Formula, Space group, Case, Functional, Remark, Surface energy σ [J/m2], measured
CsRbCd₂P₂, "P3̄m1, #164", "(112̄0) surface, film 11.0 angstroms in thickness", DFT-HSE06, -, 0.39, -
NiCu₂Al₂, "Cm, #8", "(010) surface, film 7.1 angstroms in thickness", r2SCAN+rVV10, -, 2.13, -
AlB2-type ScZn₂, -, "(112̄0) surface, film 8.6 angstroms in thickness", r2SCAN+rVV10, -, 1.86, -
SrPd2Sb2, P4/nmm, "(100) surface, 9.3 Å film", r2SCAN+SOC, doubtful: it includes the strain energy of another functional's geometry, 0.70, -
FeCo₅Ni₁₂, "Cmmm, #65", "(010) surface, film 10.5 angstroms in thickness", DFT-HSE06, doubtful: it includes the strain energy of another functional's geometry, 1.86, -
ScZr₂Co, "Pnma, #62", "(100) surface, film 15.4 angstroms in thickness", DFT-HSE06, doubtful: it includes the strain energy of another functional's geometry, 1.85, -
alpha-cristobalite SiO2, P41212, "(001) surface, 7.0 Å film", PET-OMat-S (machine-learned potential), -, 1.91, "SiO2 (amorphous, fused silica): mean surface energy = 0.3 J/m² (approximate, solid-vapour)"
MgBeSe₂, "I4̄2d, #122", "(110) surface, film 10.0 angstroms in thickness", MS1, doubtful: it includes the strain energy of another functional's geometry, 0.48, -
Ru2CoNiAl4, I4/mmm, "(100) surface, 6.2 Å film", DFT-r2SCAN, -, 2.25, -
InGaAsSb, "P222₁, #17", "(110) surface, film 17.3 angstroms in thickness", DFT-PBEsol, -, 0.48, -
NbPtCu, P-6m2, "(11-20) surface, 4.3 Å film", DFT-PBEsol, -, 2.30, -
Ti₂Nb₂CN₃, "P4/mmm, #123", "(110) surface, film 8.6 angstroms in thickness", MACE-MPA-0 (machine-learned potential), -, 1.28, -
CuAl₈, "I4/mmm, #139", "(100) surface, film 8.4 angstroms in thickness", EAM (force field), -, 1.07, -
AgAlO2, I-42d, "(110) surface, 8.7 Å film", HISS, doubtful: it includes the strain energy of another functional's geometry, 1.48, -
Fe₈Si, "I4/mmm, #139", "(110) surface, film 10.3 angstroms in thickness", DFT-HSE06, doubtful: it includes the strain energy of another functional's geometry, -0.48, -
ordered Sr₀.₈Ca₀.₂O, "I4/m, #87", "(001) surface, film 5.1 angstroms in thickness", MACE-MPA-0 (machine-learned potential), -, 0.50, -
Hf2MoSi2, P4/mbm, "(100) surface, 6.6 Å film", DFT-PBEsol, -, 2.77, -
Nb8Au, I4/mmm, "(100) surface, 19.3 Å film", DFT-r2SCAN, -, 2.91, -
Co₂NiCu, "I4̄m2, #119", "(100) surface, film 5.3 angstroms in thickness", DFT-PBEsol, -, 2.60, -
BeZn₂SeTe₂, "P3m1, #156", "(112̄0) surface, film 4.1 angstroms in thickness", DFT (LDA), doubtful: it includes the strain energy of another functional's geometry, 0.48, -
Ca4AuAgN2, Amm2, "(010) surface, 5.3 Å film", SevenNet-l3i5+D3(BJ) (machine-learned potential), -, 1.24, -
CaMgCu₂P₂, "P3̄m1, #164", "(112̄0) surface, film 3.9 angstroms in thickness", DFT-HSE06, doubtful: it includes the strain energy of another functional's geometry, 0.94, -
MnFe2, Fmmm, "(001) surface, 6.0 Å film", DFT-r2SCAN, doubtful: it includes the strain energy of another functional's geometry, 2.74, -
Zr₂PtSi₂, "Immm, #71", "(100) surface, film 5.7 angstroms in thickness", HSE12, doubtful: it includes the strain energy of another functional's geometry, 2.40, -